First-principles data

Calculations on C2Nb2Ta in R-3m, rhombohedral with DFT-PBEsol yield a bulk modulus of 266 GPa.
With PET-OMat-S (machine-learned potential), we obtain for Ba2S2Se2V in I4/mmm, tetragonal a bulk modulus of 51 GPa.
With DFT-PBEsol, we obtain for CsF7InLu in Amm2, orthorhombic a bulk modulus of 72 GPa.
Calculations on Ta3Mo3Al2C4 in P-3m1 with PET-OMat-S (machine-learned potential) yield a bulk modulus of 207 GPa.
Calculations on Co4As3PSeS3 in R3 with PBE0-1/3 yield a bulk modulus of 141 GPa.
Calculations on KSeAsS in Cc with MACE-MPA-0 (machine-learned potential) yield a bulk modulus of 10 GPa.
Calculations on Ca3Al2Se6 in R3 with DFT-PBEsol yield a bulk modulus of 23 GPa.
With DFT-r2SCAN, we obtain for YIn2S3 in P-3m1 a bulk modulus of 48 GPa.
With PET-OMAD-S (machine-learned potential), we obtain for Rb3SbSe4 in I-43m a bulk modulus of 13 GPa.
With DFT-PBEsol, we obtain for Ba2CaNa3P2Sb in Amm2, orthorhombic a bulk modulus of 36 GPa.
Calculations on AuCuNi2 in Cmmm, orthorhombic with PET-OMat-S (machine-learned potential) yield a bulk modulus of 170 GPa.
Calculations on AlAsSSi in P3m1, trigonal with PET-MAD-S 1.6+D3(BJ) (machine-learned potential) yield a bulk modulus of 38 GPa.
With LDA+U, we obtain for Cu3VSe3Te in R3m a bulk modulus of 40 GPa.
With DFT-PBEsol, we obtain for stannite-type copper cadmium tin sulfide a bulk modulus of 75 GPa.
With DFT-HSE06, we obtain for W2ZnS4 in Fd-3m a bulk modulus of 125 GPa.
With PET-OMat-S (machine-learned potential), we obtain for ordered Mg0.4Hg0.2Zn0.4S in R3m, rhombohedral a bulk modulus of 58 GPa.